Within r2SCAN, Si on As's site next to a vacancy of As in zinc-blende GaAs in F-43m (charge +2, Cs symmetry, local vibrational mode: the 3rd highest of 3, mainly a stretch of Ga-Si) is found to have a ν_harm of 343 cm^-1, a harmonic vibrational frequency (64-site supercell, single k-point) of 345 cm^-1 and a harmonic frequency with the defect's ²⁸Si replaced by ³⁰Si of 335 cm^-1.

The band of the bend of OH bonded to Al and In (the lower in wavenumber of 2 such; one mode per cell) at the reacting site after the step O-AlCl2* + H2O → O-AlCl(OH)* + HCl (earlier: AlCl3 monomer binds at O-H and loses Cl as HCl) on InGaZnO4 (amorphous, surface OH: 6.9 nm⁻²) (1.2 nm² cell) was studied in r²SCAN+rVV10 (remark: such values missed their lab check in r2SCAN+rVV10; one small patch, and a learned potential made the glass; noisy force constants; the product may have lower forms), where its ν̃_harm equals 767 cm^-1.